Na2Li3Fe5O10 in Pna21 by r2SCAN+U+rVV10 => maximum magnetic moment on an individual atom 3.70 Bohr magnetons, Js 0.00 T, ferromagnetic stabilization energy relative to the lowest competing magnetic order -267 meV per magnetic atom
N48 W31 in No. 5 by r2SCAN meta-GGA (remark: the magnetic order is undecided) => maximum magnetic moment on an individual atom 0.08 Bohr magnetons, Js 0.02 T, Fermi-level spin polarization magnitude 14 %
Fe1 Li3 Ni1 O8 Sc3 in No. 166 by r2SCAN+U => maximum magnetic moment on an individual atom 3.41 Bohr magnetons, Js 0.15 T, ferromagnetic stabilization energy relative to the lowest competing magnetic order -92 meV per magnetic atom
Fe5 O21 Sr9 W1 in No. 8 by r2SCAN+U (remark: the magnetic order is undecided) => maximum magnetic moment on an individual atom 3.85 Bohr magnetons, Js 0.30 T, Fermi-level spin polarization magnitude 100 %, ferromagnetic stabilization energy relative to the lowest competing magnetic order -11 meV per magnetic atom
Cs1 Ga2 Sb4 Ta8 in No. 123 by r2SCAN meta-GGA (remark: the magnetic order is undecided) => maximum magnetic moment on an individual atom 0.14 Bohr magnetons, Js 0.04 T, Fermi-level spin polarization magnitude 7 %
Cr1 O16 Te7 in No. 1 by r2SCAN meta-GGA => maximum magnetic moment on an individual atom 2.40 Bohr magnetons, Js 0.00 T, ferromagnetic stabilization energy relative to the lowest competing magnetic order -2 meV per magnetic atom
CoMnScSbO6 in R3 by r2SCAN meta-GGA => maximum magnetic moment on an individual atom 4.05 Bohr magnetons, Js 0.21 T, ferromagnetic stabilization energy relative to the lowest competing magnetic order -41 meV per magnetic atom
Cu1 O6 Sr3 in No. 14 by r2SCAN+U+rVV10 => maximum magnetic moment on an individual atom 0.53 Bohr magnetons, Js 0.00 T, ferromagnetic stabilization energy relative to the lowest competing magnetic order -99 meV per magnetic atom